DFT results

With r²SCAN, we obtain for Ti6ON2 (space group P-31m) an unscreened free-electron (Drude) plasma energy of 3.08 eV, a smallest eigenvalue of the unscreened plasma frequency tensor of 2.72 eV, a solar-weighted absorptance of an optically thick sample of 48 %, a visible transmittance T_vis at a film thickness of 10 nm of 25 % and an average imaginary part of the interband relative permittivity (800–2500 nm) of 26.
With r²SCAN, we obtain for tetragonal IrRuBaGe₂ (space group I4̄m2) an unscreened free-electron (Drude) plasma energy of 3.50 eV, a smallest eigenvalue of the unscreened plasma frequency tensor of 2.96 eV, a lowest plasmon energy of 12.53 eV, a solar-weighted absorptance of an optically thick sample of 54 %, a visible transmittance T_vis at a film thickness of 10 nm of 32 % and a width of the hyperbolic region of 0.04 eV.